* TiSnSSe3 (Pm), As substituting for Se (site 1 of 3), 16.7% As: r²SCAN+D3(BJ) mean density of states in a window of roughly ±0.4 eV centred on EF 0.269 states/eV per atom
* ordered InGa0.5Al0.5O3 (P-6m2, hexagonal), Sn_{In} center, 1 in 6: DFT-PBE length of lattice vector a 3.331 Å, unit-cell edge length c 12.26 Å, doped-site bond distance d_avg, averaged over the 6 nearest neighbours 2.140 Å, per-atom volume change ΔV/V0 1.268 %
* brookite TiO2 (Pbca), (010) surface, 13.9 Å film: DFT-PBE surface energy 0.8 J m-2; vs lab value: TiO2 (brookite, Pbca): mean surface energy 1 J/m² (calorimetry)
* ordered AlP0.4As0.6 (R3m, rhombohedral), (11-20) facet, 6.0 Å film: PBE+D4 E_vac − E_VBM 5.3 eV